First-principles data

- rhombohedral BaTiO3 (R3m), Ag on Ba's site, with the pure elements as reservoirs: r2SCAN with HSE06 band edges (remark: not checked against measurements) defect formation energy at mid-gap 7.00 eV, thermodynamically stable charge state at EF = E_VBM + Eg/2 -1 e
- 2H-molybdenum ditelluride (P63/mmc, no. 194), Bi incorporated on the Mo sublattice, μi = μi(pure element) for every species: r2SCAN+rVV10 with HSE06 band edges (remark: not checked against measurements) defect formation energy at mid-gap 3.67 eV, thermodynamically stable charge state at EF = E_VBM + Eg/2 0.00 e
- galena (lead sulfide), Be incorporated on the Pb sublattice, μi = μi(pure element) for every species: HSE06 (remark: not checked against measurements) defect formation energy at mid-gap -0.18 eV, thermodynamically stable charge state at EF = E_VBM + Eg/2 0.00 e, formation energy (charge 0, Fermi level at VBM) -0.18 eV
- hafnium silicate (HfSiO4) (I41/amd, no. 141), Au interstitial, μi = μi(pure element) for every species: rev-vdW-DF2 with HSE06 band edges (remark: a lower state may be missing; not checked against measurements) defect formation energy at mid-gap 7.00 eV, thermodynamically stable charge state at EF = E_VBM + Eg/2 1 e
- Al3InP4 (P-43m, no. 215), Ti incorporated on the In sublattice, ordered compound, μi set to the pure elements: HSE06 (remark: a hybrid suits this metal reservoir poorly; not checked against measurements) defect formation energy at mid-gap -0.23 eV, thermodynamically stable charge state at EF = E_VBM + Eg/2 0.00 e, formation energy (charge +1, Fermi level at VBM) -1.11 eV, formation energy (charge 0, Fermi level at VBM) -0.23 eV, formation energy (charge -1, Fermi level at VBM) 1.73 eV
- AlGaSb2 (P-4m2, no. 115), Mg incorporated on the Ga sublattice, ordered compound, μi set to the pure elements: rev-vdW-DF2 with HSE06 band edges (remark: not checked against measurements) defect formation energy at mid-gap 0.02 eV, thermodynamically stable charge state at EF = E_VBM + Eg/2 -1 e
- MgSe2Zn (P-4m2, no. 115), I incorporated on the Se sublattice, ordered compound, μi set to the pure elements: HSE06 (remark: not checked against measurements) defect formation energy at mid-gap 0.74 eV, thermodynamically stable charge state at EF = E_VBM + Eg/2 1 e, formation energy (charge +1, Fermi level at VBM) -0.73 eV
- Ge4S3Se (P-1, no. 2), Mo incorporated on the Ge sublattice, chemically ordered alloy, 2i position bonded to 3 sulfur atoms at 2.44 Å on average, referenced to the pure elemental phases: HSE06 (remark: a hybrid suits this metal reservoir poorly; not checked against measurements) defect formation energy at mid-gap 0.67 eV, thermodynamically stable charge state at EF = E_VBM + Eg/2 0.00 e, formation energy (charge +1, Fermi level at VBM) -0.11 eV, formation energy (charge 0, Fermi level at VBM) 0.67 eV, formation energy (charge -1, Fermi level at VBM) 1.84 eV, formation energy (charge -2, Fermi level at VBM) 3.22 eV
- stibnite antimony trisulfide (Pnma, no. 62), Cr incorporated on the Sb sublattice, substitutional on Wyckoff site 4c, surrounded by 5 sulfur atoms at a mean 2.70 Å, atoms taken from and returned to the pure elements: HSE06 (remark: a hybrid suits this metal reservoir poorly; not checked against measurements) defect formation energy at mid-gap -1.40 eV, thermodynamically stable charge state at EF = E_VBM + Eg/2 0.00 e, formation energy (charge 0, Fermi level at VBM) -1.40 eV, formation energy (charge -1, Fermi level at VBM) -0.32 eV, formation energy (charge -2, Fermi level at VBM) 1.01 eV, formation energy (charge -3, Fermi level at VBM) 2.84 eV
- MgO2Zn (Pmc21, no. 26), K incorporated on the Mg sublattice, ordered compound, μi set to the pure elements: HSE06 (remark: not checked against measurements) defect formation energy at mid-gap 5.17 eV, thermodynamically stable charge state at EF = E_VBM + Eg/2 -1 e, formation energy (charge +1, Fermi level at VBM) 5.71 eV, formation energy (charge 0, Fermi level at VBM) 6.18 eV, formation energy (charge -1, Fermi level at VBM) 7.10 eV
- zinc blende indium antimonide, Ag incorporated on the In sublattice, μi = μi(pure element) for every species: r2SCAN+rVV10 with HSE06 band edges (remark: an unsure finite-size correction; not checked against measurements) defect formation energy at mid-gap 1.90 eV, thermodynamically stable charge state at EF = E_VBM + Eg/2 -1 e
- Al7BN8 (Cm, no. 8), Mo interstitial, ordered compound, μi set to the pure elements: HSE06 (remark: a lower state may be missing; a hybrid suits this metal reservoir poorly; not checked against measurements) defect formation energy at mid-gap 4.28 eV, thermodynamically stable charge state at EF = E_VBM + Eg/2 0.00 e, formation energy (charge +4, Fermi level at VBM) -2.05 eV, formation energy (charge +3, Fermi level at VBM) -0.91 eV, formation energy (charge +2, Fermi level at VBM) 0.40 eV, formation energy (charge +1, Fermi level at VBM) 2.00 eV
- silicon carbodiimide nitride (Si2CN4) (Aea2, no. 41), Nb incorporated on the Si sublattice, μi = μi(pure element) for every species: rev-vdW-DF2 with HSE06 band edges (remark: not converged with the cell's size; not checked against measurements) defect formation energy at mid-gap 2.48 eV, thermodynamically stable charge state at EF = E_VBM + Eg/2 0.00 e
- InAl3As4 (P-43m), interstitial Pd, an ordered alloy, with the pure elements as reservoirs: rev-vdW-DF2 with HSE06 band edges (remark: a lower state may be missing; not checked against measurements) defect formation energy at mid-gap 0.76 eV, thermodynamically stable charge state at EF = E_VBM + Eg/2 0.00 e
- ferroelectric LiNbO3 (R3c), Gd on Nb's site, with the pure elements as reservoirs: rev-vdW-DF2 with HSE06 band edges (remark: the guest's 4f shell is frozen; not checked against measurements) defect formation energy at mid-gap 1.56 eV, thermodynamically stable charge state at EF = E_VBM + Eg/2 -2 e
- AlAs8Ga7 (F-43m, no. 216), Nb incorporated on the Ga sublattice, ordered-alloy cell, site 4a, As coordination number 4, mean distance to these As atoms 2.46 Å, with elemental reference states as the atomic chemical potentials: rev-vdW-DF2 with HSE06 band edges (remark: not checked against measurements) defect formation energy at mid-gap 2.10 eV, thermodynamically stable charge state at EF = E_VBM + Eg/2 0.00 e